Simulation summary

At the r2SCAN+rVV10 level, CO on Si-H- and NH-terminated β-Si<sub>3</sub>N<sub>4</sub>(0001) (6.0 and 6.0 per nm², respectively) (molecular adsorption, coverage 0.67 nm⁻²) shows an E<sub>def</sub>,surf of 0.00 eV, a ΔE<sub>def</sub> of the adsorbate of 0.00 eV, an interaction energy of the strained adsorbate and surface in the distortion/interaction analysis of -0.14 eV, a dispersion component of the adsorption energy from the nonlocal correlation functional of -0.09 eV, a zero-point energy change upon adsorption (ΔZPE) of 0.02 eV and a highest harmonic vibrational frequency of the adsorbate of 2186 cm-1.
At the r2SCAN+rVV10 level, P21/c HfO<sub>2</sub> co-doped with 6.25% Y on the cation sublattice and 3.12% H on the anion sublattice (stress-free, Hf<sub>30</sub>Y<sub>2</sub>O<sub>62</sub>H<sub>2</sub> SQS supercell, one configuration) shows a Bader charge of Y (average) of 2.21 e, a Bader charge of Hf (average) of 2.72 e, a Bader charge of O (average) of -1.36 e and a Bader charge of H (average) of -0.64 e.
According to optB88-vdW//rev-vdW-DF2, the reaction of adsorbed MoCl<sub>4</sub> with adsorbed H to give adsorbed MoCl<sub>3</sub> and adsorbed HCl on Mo(321) pre-covered with 10.8 H atoms per nm² (in-plane cell area 1.11 nm²) (remark: the same calculation in rev-vdW-DF2 missed its lab check on clean surfaces' barriers; an adsorbed state may be short-lived; it may split as it lands; the layer rearranges into a higher form than its reference, and a lower one may exist; only an estimate, as no saddle converged) has an E<sub>act</sub> vs. separately adsorbed reactants of 2.01 eV.
According to PBEsol ΔSCF on r2SCAN+rVV10 geometries, a C atom (bonded to 3 H and C; one of 2 alike) of intact adsorbed AlMe2(OiPr) on hydroxylated m-ZrO<sub>2</sub>(-111) at a bridging OH coverage of 4.5 nm⁻² (at a coverage of 0.75/nm²) (remark: not checked against measurements; a bond of the surface opens) has a C 1s binding energy shift relative to C bonded to 3 H and C in gas-phase AlMe2(OiPr) of -1.05 eV.
At the DFT-r2SCAN level, W substituting for Ni at the Σ5 (310)[001] symmetric tilt grain boundary in fluorite NiSi2 (substituting on the most compressed Ni site, one solute atom per 0.92 nm²) (remark: not checked against measurements) shows a bulk-to-segregation-site energy difference for the solute, substitutional in bulk NiSi<sub>2</sub> as reference (negative = exothermic segregation) of 1.06 eV.
At the r2SCAN with HSE06 band edges level, C on O's site in Aurivillius-phase SrBi2Ta2O9 [Cmc21] (on the 8b site with 1 Ta neighbours at a mean 1.89 Å, in the growth that favours it most, with chemical potentials relative to the elements of -0.5 eV for C and -2.25 eV for O) (remark: not checked against measurements) shows a defect formation energy ΔH<sub>D</sub>,q (q = +2, E<sub>F</sub> = E<sub>V</sub>) of -0.39 eV and a defect formation energy ΔH<sub>D</sub>,q (q = -1, E<sub>F</sub> = E<sub>V</sub>) of 8.25 eV.
According to r2SCAN+rVV10, one N2 molecule on free-standing monolayer h-BN with a four-atom hole (one N and its three neighbours) whose 6 rim atoms each carry one H (at the transition state for passing through) has a pore expansion ⟨Δr<sub>∥</sub>⟩ (mean in-plane displacement of the nearest atoms, positive away from the guest) of 0.15 Å, a greatest distance by which a membrane atom is displaced of 1.67 Å, a distortion energy of the sheet of 0.58 eV and a magnetic moment from the integrated net spin density of 0.00 μB.
According to PBEsol on rescaled r2SCAN geometries, a free-standing [100] NW (diameter 0.93 nm) of W<sub>2</sub>N (ditungsten nitride) [I4<sub>1</sub>/amd, No. 141] (24 atoms per unit cell, composition W<sub>16</sub>N<sub>8</sub>) (remark: this method missed its lab check on elements' work functions) has a work function of 3.84 eV.
At the HSE06 on r2SCAN geometries level, an O atom (bonded to 4 In; to 3 In and 1 Zn without the defect; 2.11 Å from the defect) at an O vacancy holding one H (charge -1; as H on metal; the missing O was bonded to 2 In and 2 Zn; nearest metals Zn at 2.1 Å, Zn at 2.2 Å, In at 2.5 Å, In at 2.5 Å and In at 3.2 Å) in amorphous In-Zn oxide (In:Zn = 2:1) (remark: such values missed their lab check; a learned potential made the glass; the structure isn't a minimum in HSE06; it may ionize in a larger cell; metals trap two of the electrons, and in HSE06 such forms are almost never as stable as charge +1; includes a lasting rearrangement of the glass) shows an oxygen-17 quadrupolar coupling C_Q of 5.42 MHz.
At the DFT-r2SCAN level, the recoil ejection of O from the surface of non-crystalline HfO<sub>2</sub> with F, in reconstructed form (momentum imparted along the outward normal to O lying 3.15 Å below the uppermost atom and held to the surface by 3 O-Hf bonds, 1.19 nm² surface cell at 0 K) (remark: not checked against measurements; a learned potential made the glass) shows a frozen-geometry removal energy E<sub>rem</sub> of neutral O of 9.62 eV.
At the B3LYP-D4/C-PCM with 12 explicit outer waters level, aqueous [Cr(C10H12N2O8)]⁻ (octahedral, quartet, ligand bound by 2 amine N and 4 carboxyl O; ligand, in any protonation state: ethylenediaminetetraacetate) shows a Cr–O(ligand carboxyl) bond distance (mean) of 1.977 Å, an average bond distance between Cr and the amine N of the ligand of 2.083 Å, a total number of HBs donated to the outer solvating waters of 0.00 and a number of H-bonds accepted by the solute from the outer waters of 8.
At the r2SCAN+rVV10 level, the band of the skeletal bend at CH bonded to two C and Ir (mixed with the symmetric Ir-C stretch of CH bonded to two C and Ir; the 4th highest in wavenumber of 4 such; 2 modes per cell) at the reacting site after the step RuCp2 → Ru(C5H5)* + C5H5* on bare Ir(111) (1.0 nm² cell) (remark: such values missed their lab check in r2SCAN+rVV10; the product may have lower forms) shows an intensity-weighted mean harmonic frequency of 426 cm-1 and a harmonic frequency of the deuterated isotopologue (D replacing H) of 410 cm-1.
According to r2SCAN on r2SCAN+rVV10 geometries, reacted HCl (split into Cl (on Y) and H (on O)) on clean bixbyite Y<sub>2</sub>O<sub>3</sub>(111) surface (at a coverage of 0.52/nm²) (remark: other products may be lower) has an E<sub>vac</sub>(with adsorbate) − E<sub>vac</sub>(without adsorbate) of 0.05 eV.
According to HSE06 on r2SCAN geometries, an O atom (bonded to 2 In and 2 Zn; 2.60 Å from the defect) at an O vacancy holding one H (charge -1; as H on metal; the missing O was bonded to 1 In and 3 Zn; nearest metals In at 1.6 Å, Zn at 2.0 Å, Zn at 2.0 Å, Zn at 2.2 Å and Zn at 3.1 Å) in In-Ga-Zn oxide (amorphous, 2:1:3 metal atomic ratio) (remark: such values missed their lab check; a learned potential made the glass; it may ionize in a larger cell; metals trap two of the electrons, and in HSE06 such forms are almost never as stable as charge +1) has an oxygen-17 quadrupolar coupling C_Q of 2.68 MHz.
At the RPBE//r2SCAN+rVV10 level, the reaction Cl* + H* → HCl(g) (recombinative desorption) at two top atoms that face each other across a trough (Ga-Cl and P-H) on otherwise clean GaP(110) (1.25 nm² cell) (remark: r2SCAN+rVV10 missed its lab check on barriers; the saddle may be that of another motion) shows an activation energy E<sub>a</sub> of 0.87 eV, a reverse barrier height measured from the adsorbed product state of 0.03 eV and an overall E<sub>a</sub> (max. rise from any state to a later state, incl. desorption) of 0.87 eV.
According to HSE06 on r2SCAN geometries, an In atom (neighbours O at 2.11, 2.12, 2.17, 2.24 and 2.39 Å; H at 1.81 Å; nearest metal In at 3.29 Å; 1.81 Å from the defect) at interstitial H (charge -1; as H on metal; nearest metals In at 1.8 Å, In at 2.1 Å, In at 2.8 Å, In at 3.1 Å and In at 3.2 Å) in amorphous In-Zn oxide (In:Zn = 5:1) (remark: such values missed their lab check, which had only other elements; a learned potential made the glass; usually not the lowest form at this charge) has an indium-115 quadrupolar coupling C_Q of 166 MHz and an electric field gradient asymmetry parameter of 0.25.
At the DFT-PBEsol level, randomly placed Al atoms on Ni sites in Ni3Al [Pm-3m] (2.9 per 100 lattice sites, or 4% of the Ni sites, begun with parallel moments) shows a root-mean-square displacement of atoms from their ideal lattice positions of 0.07 Å and a largest principal lattice strain in any cell vs. the perfect crystal at the same volume (±2 points) of 1.6 %.
According to ωB97X-D3(BJ), the gas-phase addition of H<sub>2</sub>S to MoO<sub>2</sub>Cl<sub>2</sub> to form MoO(OH)(SH)Cl<sub>2</sub> has a ΔS of reaction at 1 bar and 298 K of -149.2 J/(mol K) and a ZPE contribution to the enthalpy of reaction of 14.6 kJ/mol.
According to DFT-PBEsol, a 6-atom Co cluster on α-cristobalite SiO2(101) with 4.9 single silanols per nm² (lowest form found, unreacted with the surface) (remark: the same calculation in r2SCAN+rVV10 missed its lab check; may include a change of the surface itself; a much lower form may have been missed; rests on an intact structure that is metastable against reacting with the surface; a cluster reacted with the surface in this method; the flat form may be barely stable, or a saddle; the flat form isn't level) has a binding energy per atom relative to isolated adatoms (positive = bound) of 2.68 eV, a single-atom removal energy, referenced to an isolated adatom on the surface of 4.40 eV, a formation energy per atom with respect to bulk metal of 2.33 eV, an average energy per atom needed to remove all atoms of the cluster from the surface to vacuum as free atoms of 3.49 eV, an energy required to break up into separate 4- and 2-atom clusters on the surface of 4.54 eV and an energy required to break up into separate 3- and 3-atom clusters on the surface of 5.15 eV.
According to DFT-HSE06, Cu at the Dy position in cubic dysprosium oxide (8a site, CN = 6 (O), d<sub>avg</sub> = 2.28 Å) (remark: this method missed its lab check) has a lowest stable defect charge state of -2 e.
According to r2SCAN+rVV10, interstitial niobium within the layer of free-standing single-layer 2H-MoS<sub>2</sub> has a thermodynamically stable charge state with the Fermi level at mid-gap of 0.00 e.
According to PBEsol ΔSCF on r2SCAN+rVV10 geometries, a C atom (in CH2O2; bonded to H and 2 O, and to Si of the surface) of reacted HCOOH (inserted into a surface Si-Si bond) on NH<sub>2</sub>/H-terminated Si(100)-(2×1) (one of each per dimer, all NH<sub>2</sub> on the same side of the dimer row) (at a coverage of 0.85/nm²) (remark: other products may be lower) has a C 1s BE (vs. E<sub>vac</sub> of the adsorbate-free surface, one-point calibration to experiment) of 291.28 eV.
According to DFT-r2SCAN, an O atom (bonded to 4 In; 3.58 Å from the defect) at an O vacancy (charge 0; the missing O was bonded to 4 In; nearest metals In at 1.8 Å, In at 1.9 Å, In at 2.2 Å, In at 2.9 Å and In at 3.5 Å) in glassy In<sub>2</sub>O<sub>3</sub> (remark: not checked against measurements; a learned potential made the glass; it may ionize in a larger cell; with the core hole its sign may differ) has an O 1s XPS binding energy shift (initial-state approximation) referenced to the mean of all O sites in the defect-free film of -0.10 eV and a change in the atom's initial-state O 1s binding energy on introducing the defect of 0.04 eV.
According to r2SCAN+rVV10, wurtzite-structure ZnO containing 25 at.% sodium and 25 at.% indium relative to total cations (stress-free, Zn<sub>24</sub>Na<sub>12</sub>In<sub>12</sub>O<sub>48</sub> SQS supercell, one configuration) (remark: not checked against measurements) has a basal-plane static dielectric constant at fixed strain of 10.58 and a static dielectric constant parallel to c at constant strain, ε<sub>∥</sub>^S of 14.47.